DFT results

compound, space group, system, theory, remark, result
LaBi2FeO6, "R3, No. 146", "Mg-for-Bi substitution (6-fold site), 1 in 8", LDA, -, total magnetic moment per cell 19 Bohr magnetons; maximum local spin moment 4.060 Bohr magnetons
BiSbSeTe2, -, "Ti-for-Bi substitution in a sheet, 1 in 4", LDA, "doubtful: the moment doesn't fit the electron count, so bands are partly filled on this k-mesh", total magnetic moment per cell 0.778 Bohr magnetons; maximum local spin moment 0.490 Bohr magnetons
cubic AlAs, -, "Hg-for-Al substitution, 1 in 27", HSE06, doubtful, total magnetic moment per cell 1 Bohr magnetons
Na2CO3, C2/m, "B substituting for C, 25% B", PBEsol, "doubtful: the moment doesn't fit the electron count, so bands are partly filled on this k-mesh", total magnetic moment per cell 0.789 Bohr magnetons; maximum local spin moment 0.171 Bohr magnetons
rutile-type CoF2, -, "Al-for-Co substitution, under -1.6% of biaxial strain in the (001) plane, 1 in 8", r2SCAN, -, total magnetic moment per cell 20 Bohr magnetons; maximum local spin moment 2.563 Bohr magnetons
rhombohedral graphite (C), R-3m, "neutral H interstitial, under -0.75% of biaxial strain in the (0001) plane, 32-atom cell", r2SCAN, doubtful, total magnetic moment per cell 0.490 Bohr magnetons; maximum local spin moment 0.060 Bohr magnetons
MgZnSiO4, "I212121, No. 24", "neutral Si vacancy, 28-atom cell", PBEsol, -, total magnetic moment per cell 4 Bohr magnetons; maximum local spin moment 0.636 Bohr magnetons
GaNO4, I-4, "Cd substituting for Ga, 1 in 4", PBE+D3(BJ), -, total magnetic moment per cell 1 Bohr magnetons; maximum local spin moment 0.127 Bohr magnetons
YScIn2N4, "Pmmm, No. 47", "neutral In vacancy, 32-atom cell", PBEsol, "doubtful: the moment doesn't fit the electron count, so bands are partly filled on this k-mesh", total magnetic moment per cell 0.508 Bohr magnetons; maximum local spin moment 0.047 Bohr magnetons
B1 ZnO, -, "neutral Zn vacancy, 32-atom cell", PBE, -, total magnetic moment per cell 1.974 Bohr magnetons; maximum local spin moment 0.116 Bohr magnetons
Li4NI, "R-3m, No. 166", "neutral H interstitial defect, 24-atom cell", PBEsol, "doubtful: the moment doesn't fit the electron count, so bands are partly filled on this k-mesh", total magnetic moment per cell 0.703 Bohr magnetons; maximum local spin moment 0.015 Bohr magnetons
W4S3Se3Te2, P3m1, "Cl substituting for Te (site 1 of 2), 1 in 6", r²SCAN+D3(BJ), doubtful, total magnetic moment per cell 0.250 Bohr magnetons; maximum local spin moment 0.034 Bohr magnetons
ordered Mg0.4Zn0.6O, "R3m, No. 160", "Mn-for-Zn substitution (site 3 of 3), 16.7% Mn", PBE+U, -, total magnetic moment per cell 4.982 Bohr magnetons; maximum local spin moment 4.641 Bohr magnetons
MgCo2S4, Fd-3m, "neutral Cu interstitial, 28-atom cell", PBEsol, "doubtful: the moment doesn't fit the electron count, so bands are partly filled on this k-mesh", total magnetic moment per cell 0.655 Bohr magnetons; maximum local spin moment 0.361 Bohr magnetons
CdZn3O4, P3m1, "Cu substituting for Zn (site 2 of 3), 1 in 12", PBE, -, total magnetic moment per cell 1.062 Bohr magnetons; maximum local spin moment 0.564 Bohr magnetons
Na2ThF6, "P-62m, No. 189", "neutral Th on the Na site, 27-atom cell", r2SCAN, -, total magnetic moment per cell 3 Bohr magnetons
beta-Sn3N4, P63/m, "neutral N vacancy (site 2 of 2), 28-atom cell", LAK, doubtful, total magnetic moment per cell 0.481 Bohr magnetons; maximum local spin moment 0.125 Bohr magnetons
WMo3S8, Pmm2, "Sb substituting for S (site 1 of 4), 1 in 16", LDA, "doubtful: the moment doesn't fit the electron count, so bands are partly filled on this k-mesh", total magnetic moment per cell 0.701 Bohr magnetons; maximum local spin moment 0.095 Bohr magnetons
HfSiO4, "I-4m2, No. 119", "B-for-Si substitution, under +1% of biaxial strain in the (001) plane (on the ordered crystal's own axes), 1 in 4", AM05, -, total magnetic moment per cell 1 Bohr magnetons; maximum local spin moment 0.195 Bohr magnetons
ScZnGaO4, "R3m, No. 160", "neutral Ga vacancy, 28-atom cell", PBE, -, total magnetic moment per cell 3 Bohr magnetons; maximum local spin moment 0.330 Bohr magnetons
ordered Ge1.5Si1.5N4, "P-6, No. 174", "neutral Si vacancy, 28-atom cell", PBE, "doubtful: the moment doesn't fit the electron count, so bands are partly filled on this k-mesh", total magnetic moment per cell 2.496 Bohr magnetons; maximum local spin moment 0.642 Bohr magnetons
ordered Ge0.25Si0.75O2, "C2, No. 5", "neutral Cu interstitial defect, 24-atom cell", PBEsol+U, -, total magnetic moment per cell 1 Bohr magnetons; maximum local spin moment 0.306 Bohr magnetons
ordered Mg0.5Zn0.5O, "Cm, No. 8", "neutral Mg vacancy (site 3 of 4), 32-atom cell", r2SCAN, -, total magnetic moment per cell 1.999 Bohr magnetons; maximum local spin moment 0.439 Bohr magnetons
spinel ZnGa2O4, -, "neutral Zn vacancy, 28-atom cell", PBEsol, -, total magnetic moment per cell 2 Bohr magnetons; maximum local spin moment 0.362 Bohr magnetons